DFT results

1. triclinic Lu₄B₃C₄ (space group P-1), r2SCAN structure, axes a < b < c: LAK ρ×λ figure of merit (constant mean free path, from the isotropic average of the conductivity tensor) 25.6 ×10⁻¹⁶ Ω m²
2. amorphous oxide with a metal composition of In:Ga:Zn = 2:3:1, O atom (neighbours Ga at 1.86 Å (which has 3 O), Zn at 1.89 Å (3 O), In at 2.11 Å (5 O); 2.09 Å from the defect) at an O vacancy holding one H (charge +1; as H on metal; the missing O was bonded to 2 In, 1 Ga and 1 Zn; nearest metals Ga at 1.8 Å, In at 2.1 Å, Zn at 2.5 Å, In at 2.5 Å and In at 3.6 Å): r²SCAN ΔSCF (remark: not checked against measurements; a learned potential made the glass; without the cell's charged background, about 0.2 eV higher per unit of positive charge) O 1s XPS binding energy shift vs. the mean over O atoms in the defect-free film 0.26 eV
3. a-InGaZnO₄ (6.9 OH/nm²), reaction [C6H6N]* + MoO2Cl2 → Cl* + [C6H6N]MoO2Cl at a full inhibitor layer of aniline (bound by aniline + OH* → C6H6N* + H2O; 4.3 per nm²), 1.16 nm² cell: optB88-vdW//r²SCAN+rVV10 (remark: not checked against measurements; one patch of a glass that a learned potential made; the slab has a lower form) final-state energy with products adsorbed, relative to reactants at infinite separation -1.03 eV, reaction energy between isolated reactants and isolated products 0.01 eV
4. an adlayer of PF3 on Mo(110), 1.12 nm² cell: rev-vdW-DF2 work function at a coverage of 3.6 per nm² 5.43 eV, mean Bader charge per adsorbate at 3.6 per nm² -0.39 e, work function at a coverage of 4.5 per nm² 5.62 eV, mean Bader charge per adsorbate at 4.5 per nm² -0.37 e, work function at a coverage of 5.3 per nm² 5.68 eV, mean Bader charge per adsorbate at 5.3 per nm² -0.32 e
5. amorphous Al2O3 with 7.2 OH per nm², reaction O-H* + Mo(NtBu)2(NMe2)2 → O-Mo(NtBu)2(NMe2)* + HNMe2 (Mo(NtBu)2(NMe2)2 = bis(tert-butylimido)bis(dimethylamido)molybdenum) at a full inhibitor layer of (dimethylamino)trimethylsilane (bound by SiMe3(NMe2) + H* → SiC3H9* + C2H7N; 2.7 per nm²), less one molecule per cell,, 1.11 nm² cell: rev-vdW-DF2//r²SCAN+rVV10 (remark: not checked against measurements; a surface atom is drawn up, over an unknown barrier; one patch of a glass that a learned potential made; the slab has a lower form) final-state energy with products adsorbed, relative to reactants at infinite separation -0.73 eV, reaction energy between isolated reactants and isolated products -0.53 eV
6. decomposition of chemisorbed or physisorbed CH₃CNCH₃ to surface-bound CH₃CNCH₂ and H on Ni/Si-terminated NiSi(111): r²SCAN+rVV10//rev-vdW-DF2 (remark: not checked against measurements) reaction energy relative to isolated adsorbed species, without coadsorbate interactions -0.06 eV
7. gas-phase silylation Ir(CH2CHCHCH2)Cp + SiH4 → Ir(CH2CHCHCH2)(SiH3) + CpH: ωB97X-D3(BJ) relative entropy ΔS of the singlet TS in step 2 of 2 at 298 K and 1 bar (separated reactants as zero) -139.9 J/(mol K), ΔZPE‡ relative to separated reactants (singlet path, step 2 of 2) 0.4 kJ mol⁻¹
8. gaseous Zn(dmae)2, dmae: 2-dimethylaminoethoxo: PBE0-D3(BJ) d_Zn-O (central atom-ligand bond) 1.863 angstrom, d_Zn-N (central atom-ligand bond) 2.182 angstrom, intrinsic atomic orbital partial charge on the central zinc 1.45 e, net Bader charge on the Zn center 1.24 e
9. clean TiN(100), reaction RuO4 → RuO3* + O* at a full inhibitor layer of trimethoxy(phenyl)silane (bound by SiPh(OMe)3 → SiC8H11O2* + CH3O*; 1.1 per nm²), less one molecule per cell,, 1.78 nm² cell, gas at 10 Pa: transition-state theory on r²SCAN+rVV10 (remark: not checked against measurements; an unconfirmed saddle; other bonds change too; with estimated vibrations) log10 of the net rate per site in s⁻¹ at 150 °C, ignoring competing reactions 4.3, log10 of the net rate per site in s⁻¹ at 250 °C, ignoring competing reactions 4.3, log10 of the net rate per site in s⁻¹ at 350 °C, ignoring competing reactions 4.2
10. gaseous Co(PF3)2, name: bis(trifluorophosphine)cobalt: PBE0-D3(BJ)//ωB97X-D3(BJ) (remark: not checked against measurements; a ground state's spin is unsure) electron affinity (adiabatic) 1.19 eV, vertical detachment energy of the anion 1.89 eV
11. tetragonal TiAl₃ (space group I4/mmm), vacancy-assisted Pd migration, on Al's site, paired with a vacancy of Al: r²SCAN (remark: not checked against measurements; the host rearranges differently round the pair and the lone vacancy) vacancy–solute binding energy, positive for attraction 0.38 eV
12. third transition state in the aqueous cleavage of the Si-Ge bond of Si(GeH3)2(OH)-GeH3 (a cluster model of SiGe) by F⁻, 3 further explicit waters, etchant at 1 mol/L, associative path; at this point: H transfer: ωB97M-V/SMD//B3LYP-D4 charge of the central Si in Knizia's intrinsic atomic orbital scheme 1.17 e, IAO charge on the leaving Ge -0.14 e